Compound, Space group, System, Method, Remark, Result
orthorhombic Al2Co3Ge, Cmmm, -, HSE06, -, minimum optical phonon frequency ω_min at the Γ point (imaginary modes negative) 143.5 1/cm
orthorhombic AlCuNi, Cmcm, under biaxial strain of +1.2% in the (010) plane, r²SCAN, -, minimum optical phonon frequency ω_min at the Γ point (imaginary modes negative) 80.79 1/cm
ZrPdCu4, F-43m, -, EAM (force field), -, minimum optical phonon frequency ω_min at the Γ point (imaginary modes negative) 80.19 1/cm
Ag3NbO4, Imm2, -, r²SCAN, doubtful: it relaxed to a cell whose proportions differ from the given one's by over 8%, minimum optical phonon frequency ω_min at the Γ point (imaginary modes negative) -137.7 1/cm
cubic Hf3Sn, Pm-3m, keeping the Ti3Sn lattice, r²SCAN, -, minimum optical phonon frequency ω_min at the Γ point (imaginary modes negative) 157.9 1/cm
ZnLaRu2Ge2, P4mm, -, PBEsol, -, minimum optical phonon frequency ω_min at the Γ point (imaginary modes negative) 91.31 1/cm
tetragonal In2PbSn, I-4m2, -, PBEsol, -, minimum optical phonon frequency ω_min at the Γ point (imaginary modes negative) 59.84 1/cm
monoclinic BaPd2Sn2, C2/m, +0.8% [100] uniaxial strain, r²SCAN, -, minimum optical phonon frequency ω_min at the Γ point (imaginary modes negative) 50.86 1/cm
tetragonal MgSn8, I4/mmm, -, r²SCAN, -, minimum optical phonon frequency ω_min at the Γ point (imaginary modes negative) -34.61 1/cm
trigonal CdHg4S8Zn3, P3m1, -, PBEsol, -, "minimum optical phonon frequency ω_min at the Γ point (imaginary modes negative) 16.77 1/cm; orientation-averaged phonon thermal conductivity at 300 K 1.151 W/m·K; κL (⊥ c, 300 K) 1.339 W/m·K; c-axis lattice thermal conductivity at 300 K 0.777 W/m·K; average lattice thermal conductivity of the isotopically pure crystal at 300 K 1.165 W/m·K"
HfNi5, Cmmm, -, r²SCAN, -, minimum optical phonon frequency ω_min at the Γ point (imaginary modes negative) 128.6 1/cm
Rb4AgH5, R-3m, on the lattice of Rb4KH5, r²SCAN, -, minimum optical phonon frequency ω_min at the Γ point (imaginary modes negative) -498.3 1/cm; ε∞ (isotropic average) 3.625; zero-frequency electronic refractive index (directional average) 1.904
monoclinic O4Sn3, P2_1/c, under biaxial strain of +1.2% in the (100) plane, rVV10, -, minimum optical phonon frequency ω_min at the Γ point (imaginary modes negative) 70.37 1/cm
rhombohedral CsK2RbSb2Zn, R3m, keeping the CsRbK2ZnAs2 lattice, PET-OMat-S (machine-learned potential), -, minimum optical phonon frequency ω_min at the Γ point (imaginary modes negative) 12.35 1/cm
orthorhombic NbW2, Cmcm, -, PET-OMAD-S (machine-learned potential), -, minimum optical phonon frequency ω_min at the Γ point (imaginary modes negative) 120.7 1/cm
SrMgC2O6, R-3, "+2% biaxial strain in the (0001) plane, other dimensions held", r²SCAN, -, minimum optical phonon frequency ω_min at the Γ point (imaginary modes negative) 94.35 1/cm; ε∞ (isotropic average) 2.586; zero-frequency electronic refractive index (directional average) 1.608; optical anisotropy Δn (ne − no) -0.170
orthorhombic HfO7Si2Sr, Cmcm, -, r2SCAN+D3(BJ), -, minimum optical phonon frequency ω_min at the Γ point (imaginary modes negative) 63.84 1/cm; ε∞ (isotropic average) 3.018; zero-frequency electronic refractive index (directional average) 1.737
monoclinic La4N2S3, C2/c, -, PBEsol, -, minimum optical phonon frequency ω_min at the Γ point (imaginary modes negative) 71.57 1/cm
L10 NiPt, -, -, HSEsol, -, minimum optical phonon frequency ω_min at the Γ point (imaginary modes negative) 174.0 1/cm
LiYPtSi, F-43m, -, PET-OMat-S+D3(BJ) (machine-learned potential), -, minimum optical phonon frequency ω_min at the Γ point (imaginary modes negative) 151.8 1/cm
tetragonal CoMo, P4/mmm, keeping the MoIr lattice, r²SCAN, -, minimum optical phonon frequency ω_min at the Γ point (imaginary modes negative) 149.3 1/cm
B20 AlPt, P2_13, shear strain of +0.75% between the [110] and [001] directions, r²SCAN, -, minimum optical phonon frequency ω_min at the Γ point (imaginary modes negative) 98.17 1/cm
trigonal P2Rh2Sr, P3_221, -, SevenNet-l3i5 (machine-learned potential), -, minimum optical phonon frequency ω_min at the Γ point (imaginary modes negative) 86.07 1/cm
orthorhombic Cd3Mg2S5, Imm2, "(100) in-plane biaxial strain of +2%, no out-of-plane cell relaxation", PBEsol, -, minimum optical phonon frequency ω_min at the Γ point (imaginary modes negative) 44.78 1/cm; ε∞ (isotropic average) 5.316; zero-frequency electronic refractive index (directional average) 2.306
Cu2Ga2STe3, C2, -1% biaxial strain in the (001) plane, HSE06, -, minimum optical phonon frequency ω_min at the Γ point (imaginary modes negative) 60.46 1/cm
tetragonal AlMg4, I4/m, -, HSE06, -, minimum optical phonon frequency ω_min at the Γ point (imaginary modes negative) 150.9 1/cm
cubic CLa3Sb, Pm-3m, -, PET-MAD-S 1.6 (machine-learned potential), -, minimum optical phonon frequency ω_min at the Γ point (imaginary modes negative) 64.61 1/cm
hexagonal Ir2Si, P-62m, -, HSE06, -, minimum optical phonon frequency ω_min at the Γ point (imaginary modes negative) -63.88 1/cm
rhombohedral In2MgSe4, R-3m, -, rVV10, -, minimum optical phonon frequency ω_min at the Γ point (imaginary modes negative) 26.22 1/cm
orthorhombic Mo3Nb2Ti, Cmm2, under biaxial strain of +3.6% in the (100) plane, MACE-MPA-0 (machine-learned potential), -, minimum optical phonon frequency ω_min at the Γ point (imaginary modes negative) 51.52 1/cm
rhombohedral As2BeCsK2Rb, R3m, -, r²SCAN, -, minimum optical phonon frequency ω_min at the Γ point (imaginary modes negative) 29.74 1/cm
monoclinic Ag2Ga2STe3, C2, pressure: 4.5 GPa, PET-MAD-S 1.6 (machine-learned potential), -, minimum optical phonon frequency ω_min at the Γ point (imaginary modes negative) 27.31 1/cm